- In-Ga-Zn oxide (amorphous, 2:3:1 metal atomic ratio), O atom (bonded to 1 In, 1 Ga and 2 Zn at 1.87 to 2.11 Å), undefected host, quenched structure no. 6: r²SCAN with semicore states (remark: such values missed their lab check; a learned potential made the glass) quadrupole coupling C_Q of ¹⁷O -2.70 MHz
- Si (001) (2×1 phase, H-capped elsewhere), band of the symmetric Ge-H stretch of GeH2 bonded to Ge and Si (one mode per cell) at the reacting site after the step Ge2H6(g) → Ge2H5* + H* (at the two atoms of one dimer (bare Si and bare Si)), computational cell 2.4 nm² in area: DFT (PBEsol) (remark: not checked against measurements; the product may have lower forms; rough, from few k-points) infrared intensity (per cell, summed over both in-plane directions) 130 km/mol